Simulation summary

According to r²SCAN+rVV10 with HSE06 band edges, F on S's site in Ge2SeS in Pmc21 has a ZPL of the conduction-band-to-defect transition (initial charge state 0) of 0.93 eV, a relaxation energy for electron capture in charge state 0 of 0.19 eV, a mean energy of the phonons coupled to electron capture by a center of charge 0 of 21 meV, a lower bound on the Huang–Rhys factor S for electron capture in charge state 0 of 9.1, a classical activation energy for non-radiative electron capture by a centre of charge 0 of 0.74 eV and a free-to-bound emission peak (radiative electron capture, initial q = 0) of 0.75 eV.
At the r²SCAN with HSE06 band edges level, the $\mathrm{Va_{Al}}$ defect in Ba$_{3}$Al$_{4}$O$_{9}$ in P$\bar{1}$ (2i Wyckoff site with reduced coordinates (0.41, 0.18, 0.81)) (remark: further charges may be stable) shows a ZPL of the conduction-band-to-defect transition (initial charge state -2) of 2.96 eV, a relaxation energy for electron capture in charge state -2 of 0.86 eV, a mean energy of the phonons coupled to electron capture by a center of charge -2 of 60 meV, a lower bound on the Huang–Rhys factor S for electron capture in charge state -2 of 14.3, a classical activation energy for non-radiative electron capture by a centre of charge -2 of 1.27 eV and a free-to-bound emission peak (radiative electron capture, initial q = -2) of 2.10 eV.